According to LDA, defective WZ ZnO with an uncompensated vacancy fraction of 2.08% on the O sublattice (stress-free, Zn48O47 cell, single domain) (remark: not checked against measurements; may be wrong, to judge by measurements) has a piezoelectric constant d33 of 11.1 pm/V, a piezoelectric constant d31 of -5.6 pm/V, a piezoelectric constant d15 of -13.0 pm/V and a piezoelectric constant d33,f of a clamped film (along c) of 5.42 pm/V. According to LAK + Landauer transport, Mo substituting for Al at the Σ3 (112)[1-10] symmetric tilt grain boundary in CsCl-type RuAl (4.59 solute atoms per nm²) (remark: the same calculation in r2SCAN missed its lab check on pure metals' clean boundaries; may not be converged) has a specific resistance added to the clean boundary's of 0.58 fΩ m², a specific resistance of 1.28 fΩ m², a mean electron reflection probability of 63.5 % and a Landauer conductance per area of 0.4975 ×10¹⁵ S/m². According to scalar-relativistic r2SCAN, an isolated pair of neutral Ag and Tl atoms (lowest electronic state found, spin-unrestricted) has an expectation value of S² (1.5 Å apart) of 2.01, an expectation value of S² (1.6 Å apart) of 2.01, an expectation value of S² (1.8 Å apart) of 0.00, an expectation value of S² (2 Å apart) of 0.00, an expectation value of S² (2.2 Å apart) of 0.00 and an expectation value of S² (2.4 Å apart) of 0.00. According to B2GP-PLYP-D3(BJ)//ωB97X-D3(BJ), gaseous WO2Br (name: bromodioxotungsten) (remark: not checked against measurements) has a vertical ionization energy of 9.62 eV, an adiabatic ionization energy of 9.10 eV, a vertical electron affinity of 2.31 eV, an adiabatic electron affinity of 2.51 eV and an anion vertical detachment energy of 2.59 eV. According to PBE0-D3(BJ)//ωB97X-D3(BJ), the gas-phase ion-pair formation e⁻ + TaCl2(OMe) → TaCl2⁻ + OCH3⁺ (rearranged) + e⁻ (remark: not checked against measurements; a ground state's spin is unsure) has a thermochemical threshold energy at 0 K of 10.85 eV. According to DD-PBE0 on HSE06 geometries, Al on Ga's site next to a vacancy of Ga in InGaZnO4 (P2/m) (Ga and Zn ordered in rows, charge -2, spin 1/2, about Cs symmetry, nucleus: Al with 5 O at 1.81 to 1.91 Å, part of the defect, 1.83 Å from the atom with the most spin) has a net spin on the atom (in its Voronoi cell) of -0.013 electrons. At the r2SCAN + a Boltzmann size-effect model level, Au ((001) top surface, current along [110], single crystal with fully diffuse surfaces) (remark: not checked against measurements) shows a square-wire resistivity at 295 K (5 nm wide) of 14.8 μΩ cm, a square-wire resistivity at 295 K (10 nm wide) of 9.33 μΩ cm and a square-wire resistivity at 295 K (20 nm wide) of 6.29 μΩ cm. According to DD-PBE0 on HSE06 geometries, the H–O complex (H_i–O_i) in α-quartz SiO2 (No. 154) (charge 0, spin 1/2, about C1 symmetry, nucleus: Si with 4 O at 1.60 to 1.64 Å, 2.68 Å from the atom with the most spin) has a net spin on the atom (in its Voronoi cell) of -0.005 electrons. According to r2SCAN+rVV10, the reaction Hf(OtBu)4 → Hf(OtBu)3* + OtBu* (Hf(OtBu)4 = tetrakis(tert-butoxo)hafnium) on clean Mo(110) surface (1.54 nm² cell) (remark: not checked against measurements) has a reaction energy (from the separated reactants to the adsorbed products, with the surface annealed) of -3.85 eV. At the a collision-limit estimate on ωB97M(2)//PBE0-D3(BJ) level, the gas-phase reaction ScPhCl2 → ScCl2 + Ph (remark: not checked against measurements) shows a log10 of an upper bound on the high-pressure rate constant in s⁻¹ (200 °C) of -19.2, a log10 of an upper bound on the high-pressure rate constant in s⁻¹ (300 °C) of -12.6 and a log10 of an upper bound on the high-pressure rate constant in s⁻¹ (400 °C) of -8.0. At the HSE06 level, the W interstitial (W_i) in ferroelectric LiTaO3 (remark: a lower state may be missing; an unsure finite-size correction; the guest may have taken a host atom's site; this method missed its lab check on levels) shows an emission width at 300 K (hole capture at charge +5) of 0.76 eV. At the r2SCAN+rVV10 level, a free-standing HfO2 slab (parent phase: polar orthorhombic Pca21, orientation: (011), cation layers: 8) (polar axis c, with 3 HF taken up on each face per 37 Å² cell) (remark: not checked against measurements) shows an effective coordination number in cation layer 7 (counted from the polarization's positive face) of 6.7 and an effective coordination number in cation layer 8 (counted from the polarization's positive face) of 6.5. According to RPBE//rev-vdW-DF2, an adlayer of Cp on Ru(10-15) (1.35 nm² cell) (remark: not checked against measurements; lies above a mixture of thinner and denser layers in rev-vdW-DF2) has a mean formation energy per adsorbate (3.7 per nm², against CH4(g) and H2(g)) of 6.32 eV. At the rev-vdW-DF2 level, WOF3 (No. 19) (remark: not checked against measurements; open d shells are described poorly without a U) shows a formation energy (from solid W and O₂ gas and F₂ gas) of -2.52 eV/atom. According to r2SCAN+rVV10, H2S on β-Si3N4(0001) terminated by 6.0 Si-H plus 6.0 NH per nm² (coverage 0.67 per nm², intact) (remark: not checked against measurements) has an adsorption energy (negative if bound) of -0.27 eV. According to ωB97M-V/SMD//B3LYP-D4, TS2 for Si–O cleavage in Si(OH)F2-OSi(OH)3 (SiO2 cluster model) by F⁻ in water (3 further explicit waters, etchant at 1 mol/L, associative path; at this point: Si-O forms) has a Si-O Wiberg bond order (bond to the leaving group) of 0.61, an intrinsic atomic orbital charge on the central Si of 1.99 e, an intrinsic atomic orbital charge on the leaving O of -1.04 e and a Si-O Wiberg bond order (forming bond) of 0.06. According to PBEsol (partly with r2SCAN force constants) + T-matrix, an In-for-Ge substitution (InGe) in zinc blende Ge0.5Si0.5 (ordered model, charge -1) (remark: not checked against measurements; the real, disordered material conducts heat much less well) has a resonant phonon-scattering frequency of 2.1 THz. According to PBEsol, the band of the bend of SiH bonded to two Cl and Ge (the lower in wavenumber of 2 such; one mode per cell) at the reacting site after the step SiH2Cl2(g) → SiHCl2* + H* (at two bonded surface atoms (bare Ge and bare Ge)) on otherwise H-covered Si(110) (1.3 nm² cell) (remark: not checked against measurements; the product may have lower forms; rough, from few k-points) has an infrared intensity (per cell, summed over both in-plane directions) of 96 km/mol. At the harmonic transition-state theory on rev-vdW-DF2 level, the reaction H2* → 2 H* on Al-terminated θ-CuAl2(001) precovered with 9.6 Cl per nm² (1.46 nm² cell) (remark: this method missed its lab check on clean surfaces' barriers; the layer has a lower arrangement that the search missed; the saddle has no imaginary mode on a rigid slab; the surface itself rearranges; may include a further rebuilding of the surface; DFT didn't follow the whole path) shows a log10 of the reaction probability per collision from the gas (300 °C, if the layer doesn't block it) of -9.5. According to ωB97M-V//ωB97X-D3(BJ), dissociative attachment of a free electron to an isolated ReS molecule producing Re and S⁻ (remark: not checked against measurements; a ground state's spin is unsure) has a thermochemical threshold energy at 0 K of 1.34 eV. At the rev-vdW-DF2 level, Hf(HN(CH3)2)(NH) adsorbed on Hf/N-terminated HfN(100) (remark: this method missed its lab check; the program warned about an electronic state) shows a formation energy (against Hf(s), CH4(g), NH3(g) and H2(g)) of 0.61 eV. According to r2SCAN, ZrN (Fm-3m) (in tension along [100], other stresses relaxed) (remark: this method missed its lab check; in r2SCAN an instability sets in before the peak) has an ideal tensile strength (first peak of the true stress) of 30.1 GPa and a ratio of the ideal strength to the Young's modulus of 0.061. According to rev-vdW-DF2//r2SCAN+rVV10, HfCl4 adsorbed on OH-terminated amorphous Al2O3 (7.2 OH nm⁻²) (1.11 nm² cell) (remark: not checked against measurements; includes a surface proton's move; one patch of a glass that a learned potential made; the slab has a lower form) has a molecular adsorption energy (negative if bound) of -2.15 eV. According to r2SCAN, a Ga atom (bonded to 4 O; 3.28 Å from the defect) at interstitial H (charge +1; as a hydroxyl; nearest metals Ga at 2.4 Å, Ga at 2.5 Å, Ga at 2.8 Å, Ga at 3.3 Å and Ga at 3.3 Å) in amorphous Ga2O3 (remark: not checked against measurements; a learned potential made the glass; includes a lasting rearrangement of the glass; without the cell's charged background, about 0.2 eV higher per unit of positive charge; with the core hole its sign may differ) has an initial-state Ga 1s binding-energy shift (relative to its element's mean in the defect-free film) of 0.36 eV and an initial-state Ga 1s binding-energy shift (relative to the same atom without the defect) of 0.17 eV. According to r2SCAN+SOC, L1₁-ordered PtCu (r2SCAN structure) has a product ρλ of resistivity and mean free path (constant mean free path, along a) of 7.15 ×10⁻¹⁶ Ω m², a product ρλ of resistivity and mean free path (constant mean free path, along c) of 17.4 ×10⁻¹⁶ Ω m² and a product ρλ of resistivity and mean free path (constant mean free path, from the conductivity's mean over directions) of 8.91 ×10⁻¹⁶ Ω m². At the PBEsol ΔSCF on HSE06+D3(BJ) geometries level, an O atom (bonded to 2 Si at 1.62 to 1.63 Å with an angle of 133°; 7.9 Å into the amorphous SiO2 from the interface) in a stack of a-SiO2 on monolayer MoS2 (remark: atoms' shifts narrowly missed their lab check; one small model of the interface) shows a core-level O 1s binding-energy shift (relative to the mean line inside the amorphous SiO2) of -0.02 eV, an initial-state part of the O 1s shift (relative to the mean line inside the amorphous SiO2) of -0.01 eV and a final-state (screening) part of the O 1s shift (relative to the mean line inside the amorphous SiO2) of -0.01 eV. According to r2SCAN, the Co interstitial (Co_i) in GaP has a distance from the Co atom to its nearest neighbour, Ga (charge +1) of 2.46 Å and a distance from the Co atom to its nearest neighbour, P (charge 0) of 2.22 Å. At the a mean-field microkinetic model on RPBE//rev-vdW-DF2 (worse than guessing on published processes) level, thermal ALD of NiSi2 on Si-terminated NiSi2(111) from NiCp(NO), then SiHCl3, then H2 (doses: 10 Pa for 2 s then 100 Pa for 10 s then 100 Pa for 10 s, with 5 s purges) (remark: this model missed its lab check; growth from the precursor alone may be false; the model has no sink for the precursor's carbon, so any that stays limits growth; some by-products' volatility is assumed; saturation is unsure, as dense layers rebuild the surface; no growth of NiSi2, with solid Si3N4 favoured; that may be false, as this functional puts deposition too far uphill; not yet steady) shows a net Ni growth per cycle (300 °C) of 0.0053 atoms/nm² and a net Si growth per cycle (300 °C) of 0.00 atoms/nm². According to detailed balance with unit sticking on r2SCAN+rVV10//rev-vdW-DF2, HCHO adsorbed on Si-terminated MnP-type RhSi(011) (axes b < a < c) (remark: the same calculation in rev-vdW-DF2 missed its lab check on binding energies) has a log10 of the desorption rate constant in s⁻¹ (200 °C) of -1.6, a log10 of the desorption rate constant in s⁻¹ (300 °C) of 1.7 and a log10 of the desorption rate constant in s⁻¹ (400 °C) of 3.9. At the HSE06 level, La4MgIr (No. 216) (r2SCAN structure) shows a ballistic conductance per area (across the (001) plane) of 0.189 ×10¹⁵ S/m², a ballistic conductance per area (across the (110) plane) of 0.183 ×10¹⁵ S/m² and a ballistic conductance per area (across the (111) plane) of 0.185 ×10¹⁵ S/m². At the ωB97M-V//ωB97X-D3(BJ) level, the gas-phase dissociation AsHF⁺ → AsF⁺ + H (remark: not checked against measurements) shows a dissociation energy at 0 K of 2.84 eV. According to PBE0-D3(BJ)/SMD//B3LYP-D4 with 12 explicit outer waters, the displacement of 2 H2O from aqueous [Ga(H2O)6]³⁺ by one C2O4²⁻ ion to form [Ga(C2O4)(H2O)4]⁺ (ligand, in any protonation state: oxalate) (remark: the same calculation in ωB97M-V/SMD missed its lab check; the method's mean absolute error on like measurements is 2.2 log units) has a log10 of the binding constant at 25 °C of 13.2.